At the vdW-DF-cx level, MoCo2B4 [Immm] (-3% biaxial strain in the (010) plane) shows a density of states within about 0.2 eV of the Fermi energy of 0.258 states/eV per atom, an E_strained − E_unstrained of 31.20 meV/atom and a mean in-plane normal stress in the tension-positive convention of -21.54 GPa.
At the DFT-PBEsol level, MoMn [Cmmm, #65] shows a density of states within about 0.2 eV of the Fermi energy of 0.982 states/eV per atom, an average vF of 4.311 10⁵ m/s, a DOS spin polarization near EF of 39.72 % and a maximum atom-resolved spin moment of 1.520 μB.
At the DFT-PBE level, Mo2Ru5Co [Amm2, #38] (ε_biax = +2% in the (010) plane, all other strains zero) shows a density of states within about 0.2 eV of the Fermi energy of 0.948 states/eV per atom, an E_strained − E_unstrained of 22.21 meV/atom and a mean in-plane normal stress in the tension-positive convention of 12.59 GPa.
According to DFT-r2SCAN, Cd2Bi [P6/mmm] has a density of states within about 0.2 eV of the Fermi energy of 0.441 states/eV per atom and an average vF of 9.930 10⁵ m/s.
At the DFT-r2SCAN level, LaAu [Cmcm, #63] (shear strain of +2.25% between the [100] and [001] directions) shows a density of states within about 0.2 eV of the Fermi energy of 0.671 states/eV per atom, an average vF of 4.765 10⁵ m/s, an E_strained − E_unstrained of 1.012 meV/atom and a shear component of the stress tensor of 0.569 GPa.
According to DFT-PBEsol, AuIn4 [Ccce] (+3% shear strain between [001] and [010]) has a density of states within about 0.2 eV of the Fermi energy of 0.380 states/eV per atom, an E_strained − E_unstrained of 0.397 meV/atom and a shear component of the stress tensor of 0.173 GPa.
According to DFT (LDA), WPCl [P-6m2] (at 0.5 GPa) has a density of states within about 0.2 eV of the Fermi energy of 0.633 states/eV per atom.
At the DFT-r2SCAN level, CeB3C3 [R3m, #160] (ε_biax = +3% in the (0001) plane, all other strains zero) (remark: doubtful) shows a density of states within about 0.2 eV of the Fermi energy of 0.235 states/eV per atom, a DOS spin polarization near EF of 29.31 % and a maximum atom-resolved spin moment of 0.724 μB.
At the PW91 level, TiVO4 [I-4m2, #119] (biaxially strained by +2.4% in the (001) plane) shows a density of states within about 0.2 eV of the Fermi energy of 0.551 states/eV per atom, a DOS spin polarization near EF of 97.28 % and a maximum atom-resolved spin moment of 0.995 μB.
According to PBE+D3(BJ), Pd3Bi2AlI2 [I-4m2, #119] has a density of states within about 0.2 eV of the Fermi energy of 0.385 states/eV per atom.
At the DFT-PBEsol level, WRuO4 [Cmmm, #65] (biaxially strained by -1.5% in the (100) plane) shows a density of states within about 0.2 eV of the Fermi energy of 0.445 states/eV per atom, an E_strained − E_unstrained of 10.33 meV/atom and a mean in-plane normal stress in the tension-positive convention of -10.38 GPa.
At the PBE+D3(BJ) level, VWS4 [P-6m2] (at 1 GPa) shows a density of states within about 0.2 eV of the Fermi energy of 0.310 states/eV per atom, a DOS spin polarization near EF of -37.99 % and a maximum atom-resolved spin moment of 0.662 μB.
At the DFT-PBEsol level, SnSi3C2Ge2 [Pm, #6] (ε_biax = +1.6% in the (010) plane, all other strains zero) shows a density of states within about 0.2 eV of the Fermi energy of 0.076 states/eV per atom, an E_strained − E_unstrained of 7.347 meV/atom and a mean in-plane normal stress in the tension-positive convention of 4.378 GPa.
According to DFT-PBE, PdAu2InSn [P3m1, #156] (with the lattice vectors of CoAu2InSn) (remark: doubtful) has a density of states within about 0.2 eV of the Fermi energy of 0.330 states/eV per atom.
At the DFT (LDA) level, MoReS4 [R3m] shows a density of states within about 0.2 eV of the Fermi energy of 0.644 states/eV per atom.
According to DFT-PBEsol, GeC [Cm, #8] (uniaxial [010] strain of +1.2%) has a density of states within about 0.2 eV of the Fermi energy of 0.160 states/eV per atom, an E_strained − E_unstrained of 1.417 meV/atom and a σ_uniaxial (tensile > 0) of 3.601 GPa.